Simulation summary

* Yb3H8 (space group P-31m): HSE06 theoretical band gap 0.2 eV
* C₁₄H₁₉N₃O₃ (space group P1̄, triclinic): r2SCAN+rVV10 electron mass (along a) 2.4 m_e
* Sn₄Li₃CsBr₁₂ (space group Im3̄, cubic): r2SCAN+rVV10 field gradient's asymmetry (Sn) 0.00, field gradient Vzz (Br) 17.1 ×10²¹ V/m², field gradient's asymmetry (Br) 0.77, quadrupole coupling size (Br) 128 MHz, highest NQR line (Br) 69.8 MHz
* Ni6Cu3Al (space group P21/m): r2SCAN mean Bader basin volume (Ni) 12.0 Å³, mean Bader basin volume (Cu) 10.9 Å³, mean Bader basin volume (Al) 5.0 Å³
* BaRuSb2 (space group Cmcm): r2SCAN+rVV10 mean interband ε2 from 800 to 2500 nm 23
* C9H8INO2S (space group P-1): r2SCAN r2SCAN gap without the coupling 2.90 eV
* tripod kagome Mg₂Gd₃Sb₃O₁₄: r2SCAN sizes of spin moments (with spin-orbit coupling, Gd) 6.84 μB, net spin moment (with spin-orbit coupling) 6.97 μB per formula unit
* La4NiGa (space group P21/m): r2SCAN nearest neighbours (La–Ni) 2.74 Å, nearest neighbours (La–Ga) 3.16 Å
* Hf₂ON₂ (space group P1, triclinic): r2SCAN gap slope with pressure -3.5 meV/GPa, theoretical gap slope with log volume 0.80 eV, theoretical least direct gap slope with log volume 0.80 eV, hydrostatic bulk modulus 226 GPa
* Ga₆Ba₅H₂ (space group P3̄c1, trigonal): r2SCAN mean Bader basin volume (Ba) 31.5 Å³, mean Bader basin volume (Ga) 32.5 Å³, mean Bader basin volume (H) 13.3 Å³
* GaIrBa₂N (space group P4/mmm, tetragonal): r2SCAN+rVV10 reflectance (450 nm) 43 %, reflectance (550 nm) 44 %, reflectance (633 nm) 56 %, reflectance (650 nm) 60 %
* C₇H₈ClNO₂ (space group P2₁/c, monoclinic): r2SCAN+rVV10 electron density of states mass 3.0 m_e, effective density of conduction states at 300 K 1.3e+20 per cm³, distance to the next conduction band 0.00 eV, hole mass 8.4 m_e, hole density of states mass 9.3 m_e, effective density of valence states at 300 K 7.1e+20 per cm³
* AuHgCsSe₂ (space group Cmme, orthorhombic): r2SCAN+rVV10 distance to the next valence band 0.15 eV
* Ga₂Ru₃Sc₂ (space group C2/m, monoclinic): r2SCAN quadrupole coupling size (Ga) 15.9 MHz, highest NQR line (Ga) 7.98 MHz
* EuNi2SiP (space group I4mm): r2SCAN mean Bader basin volume (Eu) 16.8 Å³, mean Bader basin volume (Ni) 12.8 Å³, mean Bader basin volume (Si) 14.7 Å³, mean Bader basin volume (P) 17.9 Å³
* Nb₂ZrAs (space group Cmcm, orthorhombic): r2SCAN permittivity at 633 nm (ε1) 5.7, permittivity at 633 nm (ε2) 22